DFT results

ordered CrI₂.₅Cl₀.₅, ultrathin sheet by WC => magnetization M 0.8 μB/atom
CdMgSSe (Pmm2), As substituting for S, 1 in 8 by GGA-PBEsol => net spin magnetic moment per cell 1 μ_B, highest spin moment of any atom 0.299 μ_B
Pd6SiGe2 (P-6) by GGA-PBEsol => volume per atom 15 Å³/atom
magnesium zinc oxide Mg₂ZnO₃ (P3̄m1), Cu_Mg defect (site 3 of 3), 1 out of 16 by r²SCAN => unit-cell parameter a 2.990 angstrom, lattice parameter c 14.63 angstrom, mean dopant-site bond length (CN = 6) 2.122 angstrom, volumetric strain based on volume per atom 0.029 %
hafnium tantalum carbide HfTa₂C₃ (P3̄m1), (101̄0)-oriented surface, t_film = 11.0 Å by MACE-MPA-0 (machine-learned potential) => surface energy γ 3.4 J/m²
Si3C2Ge (I-4m2), (100) surface, 9.8 Å film by GGA-PBE => WF 4.5 eV
bismuth iron aluminum oxide BiFe₂AlO₆ (R3), Pb_Bi defect, 1 out of 4 by GGA-PBE => net spin magnetic moment per cell 3 μ_B, highest spin moment of any atom 3.505 μ_B
intermetallic PtCuAl₄ (R3̄m), Cuᵢ⁰ defect, simulation box of 24 atoms by r²SCAN => max. displacement of host atoms 0.080 angstrom